Simulation summary

crystal, space group, case, functional, quadrupolar coupling constant C_Q for nitrogen-14 [MHz], net spin within the atom's Voronoi cell [electrons]
beta-Si3N4, P63/m, "Si on N's site next to a vacancy of N, charge +1, spin 1/2, on the N site with 3 Si at a mean 1.73 Å and the N site with 3 Si at a mean 1.74 Å, about C1 symmetry, nucleus: N with 3 Si at 1.74 to 1.79 Å, 4.32 Å from the atom with the most spin", r2SCAN on HSE06 geometries, -2.28, 0.043